formula; symmetry; method; resistivity times mean free path along worst axis [×10⁻¹⁶ Ω m²]
Zr5AgBi3; #193; r2SCAN; 43.2